Compound, Symmetry, Theory, "ε″ (interband, 0.5 eV)", "ε″ (interband, 0.75 eV)", "ε″ (interband, 1 eV)", "ε″ (interband, 1.25 eV)", "ε″ (interband, 1.5 eV)", "ε″ (interband, 2 eV)"
MgIr4Zn8, I4/mmm, r2SCAN meta-GGA, 18, 12, 9.6, 8.5, 7.5, 6.2